DFT results

According to r²SCAN, trigonal ZnHg₅Se₃Te₃ (space group #156) has an E_f of -0.27 eV/atom.

According to GGA-PBEsol, HfZrW2Si4 (space group Pmmm) has an E_f of -0.21 eV/atom.

According to GGA-PBEsol, V4NO (space group I41md) has an E_f of -1.17 eV/atom.

At the RPA@r2SCAN level, InNbPt2 (space group P4/mmm) shows an E_f of -0.57 eV/atom.

At the LDA level, orthorhombic Nb₂TaTi₃GeSi₂ (space group #38) (remark: doubtful: it includes the strain energy of another functional's geometry) shows an E_f of -0.65 eV/atom.

According to SevenNet-l3i5 (machine-learned potential), rhombohedral Er₂NO (space group #166) (remark: not the ground state) has an E_f of -2.42 eV/atom.

According to r²SCAN, monoclinic ordered BaIrAl₃.₅In₀.₅ (space group #10) has an E_f of -0.53 eV/atom.

According to GGA-PBEsol, orthorhombic ordered Cd₀.₆Zn₀.₄S₀.₄Te₀.₆ (space group #44) has an E_f of -0.47 eV/atom.